DFT results

According to binary-encounter-Bethe (BEB) theory on Hartree-Fock orbitals with an ωB97M-V threshold, gaseous Ti(NH2)(NMe2) (name: amido(dimethylamido)titanium) (remark: not checked against measurements; Hartree-Fock's electronic state may differ from DFT's; a structure keeps a stray imaginary mode) has a maximum total electron ionization cross section σ<sub>max</sub> of 14.6 Å² and an electron impact energy at maximum σ<sub>ion</sub> of 74 eV.

At the binary-encounter-Bethe (BEB) theory on Hartree-Fock orbitals with an ωB97M-V threshold level, gaseous Nb(NtBu)(OH)3 (name: (tert-butylimido)trihydroxoniobium) (remark: not checked against measurements; Hartree-Fock's electronic state may differ from DFT's) shows a maximum total electron ionization cross section σ<sub>max</sub> of 21.4 Å² and an electron impact energy at maximum σ<sub>ion</sub> of 83 eV.

At the binary-encounter-Bethe (BEB) theory on Hartree-Fock orbitals with an ωB97M-V threshold level, gaseous C2F6 (name: hexafluoroethane) (remark: its ionization threshold is unsure) shows a maximum total electron ionization cross section σ<sub>max</sub> of 8.06 Å².

According to binary-encounter-Bethe (BEB) theory on Hartree-Fock orbitals with an ωB97M-V threshold, gaseous SiMeCl2 (name: dichloro(methyl)silicon) (remark: not checked against measurements) has a maximum total electron ionization cross section σ<sub>max</sub> of 12.0 Å² and an electron impact energy at maximum σ<sub>ion</sub> of 69 eV.

At the binary-encounter-Bethe (BEB) theory on Hartree-Fock orbitals with an ωB97M-V threshold level, gaseous Si(CF3)Cl2 (name: dichloro(trifluoromethyl)silicon) (remark: not checked against measurements) shows a maximum total electron ionization cross section σ<sub>max</sub> of 12.1 Å² and an electron impact energy at maximum σ<sub>ion</sub> of 88 eV.

According to binary-encounter-Bethe (BEB) theory on Hartree-Fock orbitals with an ωB97M-V threshold, gaseous MoOCl2 (name: dichlorooxomolybdenum) (remark: not checked against measurements; Hartree-Fock's electronic state may differ from DFT's) has a maximum total electron ionization cross section σ<sub>max</sub> of 11.0 Å² and an electron impact energy at maximum σ<sub>ion</sub> of 78 eV.

According to binary-encounter-Bethe (BEB) theory on Hartree-Fock orbitals with an ωB97M-V threshold, gaseous C5F12 (name: perfluoropentane) (remark: its ionization threshold is unsure) has a maximum total electron ionization cross section σ<sub>max</sub> of 16.9 Å².

At the binary-encounter-Bethe (BEB) theory on Hartree-Fock orbitals with an ωB97M-V threshold level, gaseous AsH2(OEt) (name: ethoxyarsine) (remark: not checked against measurements) shows a maximum total electron ionization cross section σ<sub>max</sub> of 11.0 Å² and an electron impact energy at maximum σ<sub>ion</sub> of 74 eV.

According to binary-encounter-Bethe (BEB) theory on Hartree-Fock orbitals with an ωB97M-V threshold, gaseous Si(allyl)F3 (name: (allyl)trifluorosilane) (remark: not checked against measurements) has a maximum total electron ionization cross section σ<sub>max</sub> of 11.4 Å² and an electron impact energy at maximum σ<sub>ion</sub> of 94 eV.

At the binary-encounter-Bethe (BEB) theory on Hartree-Fock orbitals with an ωB97M-V threshold level, gaseous Hf(NMe2)2(OiPr) (name: bis(dimethylamido)(isopropoxo)hafnium) (remark: not checked against measurements; Hartree-Fock's electronic state may differ from DFT's) shows a maximum total electron ionization cross section σ<sub>max</sub> of 29.5 Å² and an electron impact energy at maximum σ<sub>ion</sub> of 76 eV.

According to binary-encounter-Bethe (BEB) theory on Hartree-Fock orbitals with an ωB97M-V threshold, gaseous AsH2(OMe) (name: methoxyarsine) (remark: not checked against measurements) has a maximum total electron ionization cross section σ<sub>max</sub> of 8.54 Å² and an electron impact energy at maximum σ<sub>ion</sub> of 74 eV.

At the binary-encounter-Bethe (BEB) theory on Hartree-Fock orbitals with an ωB97M-V threshold level, gaseous Ta(NtBu)(NH2)3 (name: triamido(tert-butylimido)tantalum) (remark: not checked against measurements; Hartree-Fock's electronic state may differ from DFT's) shows a maximum total electron ionization cross section σ<sub>max</sub> of 25.3 Å² and an electron impact energy at maximum σ<sub>ion</sub> of 76 eV.